Computed values

At the HSE06 level, Fe4 Pd5 in I4/mmm (remark: doubtful: it relaxed to a cell whose proportions differ from the given one's by over 8%) shows a density of states within about 0.2 eV of the Fermi energy of 0.275 states/eV per atom, a spin polarization near the Fermi level of -21.95 % and a maximum local spin moment of 3.584 μ_B.
According to TM, Al1 Mg2 in P6$_3$/mmc has a density of states within about 0.2 eV of the Fermi energy of 0.421 states/eV per atom.
At the HISS level, Zr2AuB2 in Cmmm (on the lattice of Ti2AuB2) shows a density of states within about 0.2 eV of the Fermi energy of 0.245 states/eV per atom.
According to HSE06, Au2 In1 in I4/mcm has a density of states within about 0.2 eV of the Fermi energy of 0.242 states/eV per atom.
At the PBEsol level, Al1 Cu1 Ru2 in P4/mmm shows a density of states within about 0.2 eV of the Fermi energy of 0.809 states/eV per atom, a Voigt–Reuss–Hill shear modulus of 110.2 GPa, a Hill-averaged Young's modulus of 285.6 GPa, a second-order elastic constant C$_{11}$ of 433.0 GPa, a second-order elastic constant C$_{12}$ of 73.43 GPa and a second-order elastic constant C$_{13}$ of 197.2 GPa.
According to HISS, Mo5 Ta1 V2 in I4/mmm has a density of states within about 0.2 eV of the Fermi energy of 0.446 states/eV per atom.
According to WC, P2 Sc1 Ta1 Ti2 in I4mm has a density of states within about 0.2 eV of the Fermi energy of 0.507 states/eV per atom.
According to r2SCAN+rVV10, D022-Mn$_3$Ga in I4/mmm has a density of states within about 0.2 eV of the Fermi energy of 0.519 states/eV per atom, a mean Fermi speed of 3.417 10⁵ m/s, a spin polarization near the Fermi level of -68.14 % and a maximum local spin moment of 3.717 μ_B. Measurements on Mn3Ga (I4/mmm) find an ordered moment of 3.29 μB (D0_22, for Mn, 2b site, total magnitude, tilted 21 deg from c-axis, neutron diffraction).
According to r2SCAN, L12 Ni3Fe in Pm-3m has a density of states within about 0.2 eV of the Fermi energy of 0.589 states/eV per atom, a mean Fermi speed of 3.892 10⁵ m/s, a spin polarization near the Fermi level of -55.35 % and a maximum local spin moment of 3.212 μ_B. Experimentally, it has an ordered moment of 3.1 μB (single crystal, for Fe, 300 K, atomically ordered, neutron scattering).
At the PBEsol level, As1 Nb1 P1 Ta1 in Pmm2 (-3% biaxial strain in the (001) plane, other dimensions held) shows a density of states within about 0.2 eV of the Fermi energy of 0.108 states/eV per atom, an energy relative to the unstrained structure of 49.20 meV per atom and a mean in-plane stress σ$_∥$ (positive = tensile) of -17.19 GPa.
At the HSE12 level, WTi3C4 in P-6m2 shows a density of states within about 0.2 eV of the Fermi energy of 0.501 states/eV per atom.
At the OFR2 level, Al4 Nb1 Ta1 in F-43m shows a density of states within about 0.2 eV of the Fermi energy of 0.648 states/eV per atom.